DFT results

Within r2SCAN+rVV10, ordered InI0.8Cl0.2 in I4, tetragonal is found to have a mean Bader charge (In) of 0.64 e, a mean Bader charge (I) of -0.61 e and a mean Bader charge (Cl) of -0.76 e.